Computed values

W(110) (clean surface), reaction [C4H7O]* + Ru(EtCp)2 → EtCp* + [C4H7O]Ru(EtCp)* (Ru(EtCp)2 = bis(ethylcyclopentadienyl)ruthenium) at a full inhibitor layer of butanal (bound by butanal → C4H7O* + ½ H2; 4.0 per nm²), A = 1.48 nm² per cell
functional: r²SCAN+rVV10
remark: not checked against measurements; from a constrained structure, not a true saddle
transition-state energy (relative to the separated reactants): 4.92 eV
activation barrier (from the adsorbed state): 5.60 eV

bare Ru(0001), reaction [C5H14NSi]* + CoCp(CO)2 → C5H5* + [C5H14NSi]Co(CO)2* (CoCp(CO)2 = dicarbonyl(cyclopentadienyl)cobalt) at a full inhibitor layer of (dimethylamino)trimethylsilane (bound by SiMe3(NMe2) → SiC5H14N* + ½ H2; 1.9 per nm²), 1.57 nm² cell
functional: rev-vdW-DF2//r²SCAN+rVV10
remark: not checked against measurements; from a constrained structure, not a true saddle
transition-state energy (relative to the separated reactants): 2.12 eV
activation barrier (from the adsorbed state): 2.45 eV

a-SiO2 (4.1 OH/nm²), reaction O-H* + HfCp(NMe2)3 → O-Hf(C5H5)(NMe2)2* + HNMe2 (HfCp(NMe2)3 = (cyclopentadienyl)tris(dimethylamido)hafnium) at a full inhibitor layer of 1,2,4-triazole (bound by triazole + OH* → C2H2N3* + H2O; 3.4 per nm²), less one molecule per cell,, A = 1.45 nm² per cell
functional: rev-vdW-DF2//r²SCAN+rVV10
remark: not checked against measurements; from a constrained structure, not a true saddle; one patch of a glass that a learned potential made; the slab has a lower form
transition-state energy (relative to the separated reactants): -0.35 eV
activation barrier (from the adsorbed state): 0.51 eV
shift of the transition-state energy by the inhibitor (inhibited less uninhibited surface, each at its best site): 1.12 eV

amorphous Al2O3 with 7.2 OH per nm², reaction [C4H9O3P]H* + MoO2Cl2 → [C4H9O3P]MoOCl2(OH)* at a full inhibitor layer of butylphosphonic acid (bound by BuPO3H2 + OH* → PC4H10O3* + H2O; 5.4 per nm²), 1.11 nm² cell
functional: ωB97M-V//r²SCAN+rVV10
remark: not checked against measurements; an unconfirmed saddle; one patch of a glass that a learned potential made; the reference layer relaxed to a lower form; the slab has a lower form
transition-state energy (relative to the separated reactants): 0.92 eV
activation barrier (from the adsorbed state): 1.44 eV

a-Si3N4 slab terminated by NH2 (4.3 nm⁻²) and NH (4.3 nm⁻²), reaction [C5H7O2]* + Ru(EtCp)(NC4H4) → EtCp* + [C5H7O2]Ru(NC4H4) (Ru(EtCp)(NC4H4) = (ethylcyclopentadienyl)(pyrrolyl)ruthenium) at a full inhibitor layer of acetylacetone (enol) (bound by Hacac + NH2* → C5H7O2* + NH3; 3.4 per nm²), less one molecule per cell,, A = 1.16 nm² per cell
functional: ωB97M-V//r²SCAN+rVV10
remark: not checked against measurements; from a constrained structure, not a true saddle; its edge-sharing tetrahedra may be unusually reactive; one patch of a glass that a learned potential made; the slab has a lower form
transition-state energy (relative to the separated reactants): 5.66 eV
activation barrier (from the adsorbed state): 6.67 eV

bare TiN(100), reaction Ru(chd)(CO)3 → Ru(chd)(CO)2* + CO* (Ru(chd)(CO)3 = tricarbonyl(1,3-cyclohexadiene)ruthenium) at a full inhibitor layer of pyridine (bound by pyridine → C5H4N* + ½ H2; 4.5 per nm²), less one molecule per cell,, 1.78 nm² cell
functional: optB88-vdW//r²SCAN+rVV10
remark: not checked against measurements
transition-state energy (relative to the separated reactants): 0.90 eV
activation barrier (from the adsorbed state): 1.58 eV
shift of the transition-state energy by the inhibitor (inhibited less uninhibited surface, each at its best site): 1.65 eV
reaction energy (from the separated reactants to the adsorbed products): 0.03 eV

a-HfO2 (6.7 OH/nm²), reaction O-H* + Ru(EtCp)2 → O-Ru(EtCp)* + EtCpH (Ru(EtCp)2 = bis(ethylcyclopentadienyl)ruthenium) at a full inhibitor layer of ethanol (bound by EtOH + OH* → C2H5O* + H2O; 5.9 per nm²), less one molecule per cell,, A = 1.19 nm² per cell
functional: rev-vdW-DF2//r²SCAN+rVV10
remark: not checked against measurements; an unconfirmed saddle; one patch of a glass that a learned potential made
transition-state energy (relative to the separated reactants): 1.88 eV
activation barrier (from the adsorbed state): 2.67 eV
shift of the transition-state energy by the inhibitor (inhibited less uninhibited surface, each at its best site): 1.07 eV

bare Cu(111), reaction [C2H3O2]* + Hf(NO3)4 → NO3* + [C2H3O2]Hf(NO3)3* at a full inhibitor layer of acetic acid (bound by AcOH → C2H3O2* + ½ H2; 6.7 per nm²), less one molecule per cell,, 1.48 nm² cell
functional: optB88-vdW//r²SCAN+rVV10
remark: not checked against measurements; from a constrained structure, not a true saddle; the top may be a constrained point on the way into the layer
transition-state energy (relative to the separated reactants): -0.61 eV